* monoclinic Sc8Rh4Co2NiPd (P2/m, no. 10): LDA (remark: doubtful: it includes the strain energy of another functional's geometry) E_mix (ref. Sc4Rh2CoPd and Sc4Rh2CoNi, both R-3m) 0.182 meV per atom